Crystal & Symmetry & Method & Result \\
\hline
Eu$_{4}$Sb$_{2}$O & I4/mmm & r2SCAN+rVV10 & net magnetic moment μ 4.0 Bohr magnetons per atom \\
Ca$_{2}$LaUO$_{6}$ & Pc & r2SCAN+U & ΔE to next VB (same spin) 0.00 eV; energy distance to the opposite-spin VBM 1.38 eV \\
NaLuP$_{2}$S$_{6}$ & P$\bar{1}$ & r2SCAN & absolute value of eQV_zz/h at the lutetium nucleus 942 MHz; max. NQR freq. (Lu) 185 MHz \\
Fe$_{2}$Pd$_{6}$Al & Fmmm & r2SCAN & G 42.7 GPa; modulus of elasticity 118 GPa; transverse contraction ratio 0.38; volumetric mass density 10 g/cm3; bulk modulus (K) 171 GPa; universal anisotropy factor A$_{U}$ 5.1 \\
La$_{3}$AlSn$_{3}$ & C2/m & HSE06 & calculated band-gap energy 0.0 eV \\
CaAgIrF$_{6}$ & P$\bar{3}$1c & r2SCAN & m$_{h}$ (∥ ab) 8.4 mₑ; m$_{h}$* (∥ c) 6.9 mₑ \\
Sr$_{2}$LaIrO$_{6}$ & R$\bar{3}$ & r2SCAN & (ρλ)_max (worst transport axis) 186 ×10⁻¹⁶ Ω m²; transport spin polarization -100 % \\
ScNiSb$_{2}$ & P4/nmm & r2SCAN & interband ε$_{2}$ at 0.5 eV 98; interband ε$_{2}$ at 0.75 eV 52; interband ε$_{2}$ at 1 eV 31; interband ε$_{2}$ at 1.25 eV 25; interband ε$_{2}$ at 1.5 eV 19; interband ε$_{2}$ at 2 eV 21 \\
WRu$_{4}$Ga$_{3}$ & R$\bar{3}$m & r2SCAN & reflectance (λ = 450 nm) 54 %; reflectance (λ = 550 nm) 53 %; reflectance (λ = 633 nm) 51 %; reflectance (λ = 650 nm) 50 % \\
Y$_{2}$PtCu & P2$_{1}$/m & r2SCAN & (ρλ)_max (worst transport axis) 28.7 ×10⁻¹⁶ Ω m² \\
SrNi4Sb12 & Im-3 & r2SCAN & G 31.4 GPa; modulus of elasticity 82.9 GPa; transverse contraction ratio 0.32; volumetric mass density 7.39 g/cm3; bulk modulus (K) 77.4 GPa; universal anisotropy factor A$_{U}$ 0.45 \\
Ca$_{2}$Au$_{3}$Zn$_{6}$ & P$\bar{6}$2m & r2SCAN & C$_{11}$ 97.1 GPa; C$_{12}$ 58.4 GPa; C$_{13}$ 58.3 GPa; C$_{33}$ 83.4 GPa; C$_{44}$ 22.4 GPa \\